DFT results

The (211) surface of CsCl-type LaAg (Pm-3m) was studied in r²SCAN, where its surface energy equals 0.89 J m⁻².
The (0 0 1) face of KLaRuSi (P4/nmm, #129) was studied in r2SCAN+rVV10, where its surface energy equals 0.28 J m⁻².
The (001) surface of La2YIr3Sn3 (Amm2) was studied in GGA-PBE, where its surface energy equals 1.16 J m⁻².
Within r2SCAN+rVV10, the (001) surface of BaTa2O6 (P4/mmm) (another cut) (remark: may be polar) is found to have a surface energy of 1.38 J m⁻².
Within r2SCAN+rVV10, the (0 0 1) face of Ce7N8Te2 (C2/m, #12) is found to have a surface energy of 0.98 J m⁻².
Within r2SCAN+rVV10, the (0 1 0) face of TaNBr2 (Imm2, #44) is found to have a surface energy of 0.14 J m⁻².
Within rev-vdW-DF2, the (01-11) face of Cu2HfCl6 (P-3, #147) is found to have a surface energy of 0.16 J m⁻².
Within r2SCAN+rVV10, the (2 0 -1) face of Tl3AlF6 (C2/m, #12) is found to have a surface energy of 0.36 J m⁻².
Within GGA-PBE, the (103) surface of NbSiS (Immm) is found to have a surface energy of 1.09 J m⁻².
Within GGA-PBE, the (010) surface of CrB (Cmcm) (no spin) is found to have a surface energy of 3.28 J m⁻².
Within r2SCAN+rVV10, the (1 1 0) face of LiScAu2 (Fm-3m, #225) is found to have a surface energy of 1.25 J m⁻².
The (0001) face of Zn2SbI (P-3m1, #164) was studied in r2SCAN+D4, where its surface energy equals 0.08 J m⁻².